Computed values

CsKBe2Br6 [No. 8] ((100) in-plane biaxial strain of +0.75%) was studied in r²SCAN, where its mean electronic relative permittivity equals 2.738 and its long-wavelength refractive index (mean over directions) equals 1.655.

Y2RuPdZn [No. 44] was studied in r²SCAN, where its volume equals 20 Å³ per atom.

Within PBEsol+D3(BJ), cesium pentafluoroaluminate (Cs2AlF5) [No. 123] (remark: without LO-TO splitting) is found to have a highest zone-center phonon frequency of 622 cm⁻¹.

HfPdCuSi2 [No. 119] was studied in LAK, where its density of states within about 0.2 eV of the Fermi level equals 0.257 states/eV per atom.

Within HSE06+D3, Pb2MgI6 [No. 162] is found to have a theoretical smallest direct gap of 3.241 eV.

Rb2H2S [No. 15] was studied in SevenNet-l3i5+D3(BJ) (machine-learned potential), where its lowest optical phonon at the zone centre (negative if imaginary) equals -189.3 cm⁻¹.

W3MoS3Se5 [No. 156] (at 3 GPa) was studied in r²SCAN+D3(BJ), where its lowest optical phonon at the zone centre (negative if imaginary) equals 22.29 cm⁻¹.

Within PET-OMat-S (machine-learned potential), ScCo2Pb [No. 225] is found to have a shear modulus (Hill average) of 68.64 GPa, a Young's modulus (Hill average) of 175.4 GPa, an elastic constant C11 of 207.1 GPa, an elastic constant C12 of 93.86 GPa, an elastic constant C44 of 78.04 GPa and a Poisson's ratio (Hill average) of 0.278.